DFT results

formula, symmetry, system, functional, remark, calculated energy gap [eV]
Ga₂Al₄P₃As₃, Cm, -, PBE0, -, 2.67
ordered Hg₀.₅Zn₀.₅O, R3̄m, -2.4% (101̄0) biaxial strain, M11-L, doubtful: a label or description may not fit the structure that was computed, 1.33
Zr₄GaSiC₂, P6̄m2, -, r²SCAN-L, -, 0.00
Sn2PtS3Se3, P3m1, at 1.5 GPa, LDA, doubtful: the gap is so narrow that the bands may be crossed or inverted, 0.06